Pd9Zn2Bi in P4/mmm by r2SCAN => formation energy -0.29 eV/atom
Cs4Pb3F10 in I4/mmm by r2SCAN => volume 23.5 Å³/atom
FeCu5Au6 in Immm by r2SCAN => mean Bader charge (Fe) 0.85 e, mean Bader charge (Cu) 0.37 e, mean Bader charge (Au) -0.45 e
K2EuIO6 in Fm-3m, No. 225 by r2SCAN => theoretical least direct gap 0.39 eV, theoretical band gap with spin-orbit coupling 0.22 eV
VW7 in R-3m by r2SCAN => mean Bader charge (V) 0.84 e, mean Bader charge (W) -0.12 e
TiV5Pd2 in P-4m2, No. 115 by r2SCAN => permittivity at 633 nm (ε1) -10, permittivity at 633 nm (ε2) 32
YMg4Ag2 in P42/mnm, No. 136 by r2SCAN => formation energy -0.17 eV/atom
Ba2CaTe3 in P-3m1, No. 164 by r2SCAN+rVV10 => field gradient Vzz (Ba) -1.40 ×10²¹ V/m², field gradient's asymmetry (Ba) 0.00, quadrupole coupling size (Ba) 8.00 MHz, highest NQR line (Ba) 4.00 MHz, field gradient Vzz (Ca) 0.50 ×10²¹ V/m², field gradient's asymmetry (Ca) 0.00